| Formula | Space group | Method | Theoretical band gap [eV] |
|---|---|---|---|
| Sc-Pd-Ni compound ScPdNi$_{4}$ | No. 216 | MS2 | 0.0 |